Computed values

Formula & Space group & Theory & Remark & ω$_{max}$(Γ) [cm^-1] \\
\hline
RuAsTe & P2$_1$/c & r2SCAN & without LO-TO splitting & 264 \\